DFT results

* LiSiB6 (space group Cmce), interstitial H: r²SCAN+rVV10, against HSE06's band edges donor transition level below the conduction band minimum 0.65 eV, acceptor ionisation energy (E$_{A}$ − E$_{V}$) 1.71 eV, deepest defect level measured from the nearest band edge 0.65 eV, H⁺ interstitial formation energy at the valence band edge 0.64 eV
* Ga$_{2}$BAs$_{3}$ (space group Cmc2$_{1}$), hydrogen at an interstitial site (H$_{\mathrm{i}}$): r²SCAN, against HSE06's band edges donor transition level below the conduction band minimum 1.17 eV, acceptor ionisation energy (E$_{A}$ − E$_{V}$) 0.34 eV, deepest defect level measured from the nearest band edge 0.34 eV, H⁺ interstitial formation energy at the valence band edge 1.77 eV